amorphous SiO2 surface bearing 4.1 Si-CH3 groups per square nanometer, etch step (*O)2Si(CH3)2 + HF(g) + H2O(g) → (*O)SiF(CH3)2 + *OH + H2O(g) (HF breaking the Si-O back bond, with H2O as the proton's relay), 1.45 nm² slab cell, reaction at the Si with starting bonds of 1.64 and 1.65 Å to O and 1.84 and 1.85 Å to C, of which the 1.65 Å one is cleaved / r2SCAN+rVV10 (remark: one patch of a glass that a learned potential made; one site of one small amorphous model) / Si-F distance at the transition state (a bond that the reaction forms): 1.93 Å / O-H distance at the transition state (a bond that the reaction forms, shorter of two): 1.03 Å / O-H distance at the transition state (a bond that the reaction forms, longer of two): 1.21 Å / scissile F–H bond length in the transition structure: 1.48 Å / scissile O–H bond length in the transition structure: 1.21 Å / scissile Si–O bond length in the transition structure: 1.79 Å
Si(100)-(2×1), with one H on each dimer atom, etch step (*Si)2(*SiH)SiF + HF(g) → (*Si)2SiF2 + *SiH2 (HF breaking the Si-Si dimer bond; biaxially strained by +2%), 1.23 nm² cell / r2SCAN+rVV10 / Si-F distance at the transition state (a bond that the reaction forms): 2.02 Å / Si-H distance at the transition state (a bond that the reaction forms): 2.03 Å / scissile F–H bond length in the transition structure: 1.02 Å / TS bond distance of the Si–Si bond cleaved in the reaction: 2.95 Å / lower limit on the imaginary-mode frequency νi at the saddle point: 351 cm-1